Calculated properties

When the elementary step RuCl2(CO)3* → RuCl(CO)3* + Cl* on RuSi(110) (CsCl structure, Ru/Si termination) precovered with 4.1 I nm⁻² (simulation cell of 0.97 nm² in the surface plane) is calculated with rev-vdW-DF2, the Ru-Cl distance in the transition state (breaking bond) is 4.04 Å, the magnitude of the transition state's imaginary frequency (rigid slab) is 28 cm-1, the net Bader charge on the adsorbate in the transition state is -0.57 e and the zero-point correction to the forward barrier is -0.04 eV.